Calculated properties

tetragonal Hf₂ZrTiO₈ (hafnium zirconium titanium oxide) [I4̄, #82] by LAK (remark: doubtful: it includes the strain energy of another functional's geometry) → ΔE_mix vs. I41/a HfZrO₄ and I41/a HfTiO₄ -1.887 meV/atom